{"compound": "the gas-phase reaction Ru(C2H5)Cp(CO)2 + cyclo[NHSiH2NHSiH2] → Ru(cyclo[NSiH2NHSiH2])Cp(CO)2 + C2H6", "system": "second reactant: a molecular model of a silazane ring of two Si; surface modeled: silicon nitride", "method": "transition-state theory with Eckart tunneling on ωB97M-V//ωB97X-D3(BJ)", "remark": "not checked against measurements; a structure keeps a stray imaginary mode", "base-10 logarithm of the limiting high-pressure rate constant k∞ in cm³ molecule⁻¹ s⁻¹ at 100 °C": -46.5, "base-10 logarithm of the limiting high-pressure rate constant k∞ in cm³ molecule⁻¹ s⁻¹ at 200 °C": -40.0, "base-10 logarithm of the limiting high-pressure rate constant k∞ in cm³ molecule⁻¹ s⁻¹ at 300 °C": -35.7, "base-10 logarithm of the limiting high-pressure rate constant k∞ in cm³ molecule⁻¹ s⁻¹ at 400 °C": -32.6}
{"compound": "gas-phase reaction MoOCl4 + SiF(OH)(OSiH3)2 → MoO(OSiF(OSiH3)2)Cl3 + HCl", "system": "second reactant: a molecular model of a silanol beside a fluoride; surface modeled: silica", "method": "transition-state theory with Eckart tunneling on ωB97M-V//ωB97X-D3(BJ)", "remark": "not checked against measurements", "base-10 logarithm of the limiting high-pressure rate constant k∞ in cm³ molecule⁻¹ s⁻¹ at 100 °C": -18.5, "base-10 logarithm of the limiting high-pressure rate constant k∞ in cm³ molecule⁻¹ s⁻¹ at 200 °C": -18.2, "base-10 logarithm of the limiting high-pressure rate constant k∞ in cm³ molecule⁻¹ s⁻¹ at 300 °C": -17.9, "base-10 logarithm of the limiting high-pressure rate constant k∞ in cm³ molecule⁻¹ s⁻¹ at 400 °C": -17.7}